Q: What does PBEsol+DMFT give for orthorhombic FeCuSi [Cmcm] (under 16 GPa)?
A: The largest lasting moment of a d shell in the paramagnet is 0.635 μB, the largest instantaneous moment of a d shell is 1.776 μB and the mass enhancement of the quasiparticles is 1.855.

Task: estimate the PBEsol+DMFT result for tetragonal MgV2O4 [I4_1/amd] (under 10 GPa).
Answer: largest lasting moment of a d shell in the paramagnet 1.837 μB and largest instantaneous moment of a d shell 2.117 μB

Task: estimate the PBEsol+DMFT result for orthorhombic palladium disulfide (PdS2) [Pnnm].
Answer: largest lasting moment of a d shell in the paramagnet 0.112 μB, largest instantaneous moment of a d shell 0.908 μB and mass enhancement of the quasiparticles 1.148

Q: What does PBEsol+DMFT give for orthorhombic Sc3Fe2RuSi3 [Amm2] ((001) in-plane biaxial strain of -3.6%)?
A: The largest lasting moment of a d shell in the paramagnet is 0.317 μB, the largest instantaneous moment of a d shell is 1.704 μB and the mass enhancement of the quasiparticles is 1.407.

Task: estimate the PBEsol+DMFT result for cubic HfFeRhAl [F-43m].
Answer: largest lasting moment of a d shell in the paramagnet 0.104 μB and largest instantaneous moment of a d shell 1.637 μB

Task: estimate the PBEsol+DMFT result for Mn3Fe3Co2Ni2 [P4mm].
Answer: largest lasting moment of a d shell in the paramagnet 1.681 μB, largest instantaneous moment of a d shell 2.517 μB and mass enhancement of the quasiparticles 2.648

Q: What does PBEsol+DMFT give for tetragonal Co4Al3Si [P4/mmm]?
A: The largest lasting moment of a d shell in the paramagnet is 0.249 μB, the largest instantaneous moment of a d shell is 1.324 μB and the mass enhancement of the quasiparticles is 1.488.

Task: estimate the PBEsol+DMFT result for tetragonal SmMnGe [P4/nmm] (constrained to the SmMnSi lattice).
Answer: largest lasting moment of a d shell in the paramagnet 2.329 μB and largest instantaneous moment of a d shell 2.873 μB

Q: What does PBEsol+DMFT give for trigonal Ir2NiSi2 [P3m1]?
A: The largest lasting moment of a d shell in the paramagnet is 0.201 μB, the largest instantaneous moment of a d shell is 1.075 μB and the mass enhancement of the quasiparticles is 1.319.

Task: estimate the PBEsol+DMFT result for MoPt5Cu4 [P4/mmm].
Answer: largest lasting moment of a d shell in the paramagnet 0.139 μB, largest instantaneous moment of a d shell 1.775 μB and mass enhancement of the quasiparticles 1.025

Task: estimate the PBEsol+DMFT result for orthorhombic La2NiSb [Pnma] (uniaxial strain ∥ [001]: -2%).
Answer: largest lasting moment of a d shell in the paramagnet 0.071 μB, largest instantaneous moment of a d shell 1.024 μB and mass enhancement of the quasiparticles 1.089

Q: What does PBEsol+DMFT give for low-temperature orthorhombic La2NiO4?
A: The largest lasting moment of a d shell in the paramagnet is 1.837 μB and the largest instantaneous moment of a d shell is 1.888 μB.